Crystal; Symmetry; System; Theory; Result
KRhSe2; R-3m, no. 166; (11-20) facet, 5.8 Å film; r2SCAN meta-GGA; "mean NN distance 2.658 Å; slab thickness between the outermost nuclei 4.980 Å; shortest interatomic contact 2.412 Å"
SSeTe2Zn4; Cm, no. 8; -; Stillinger-Weber (force field); "aggregate shear-wave velocity V_S 2.517 km s⁻¹; Debye temperature from elastic wave velocities 287.5 K"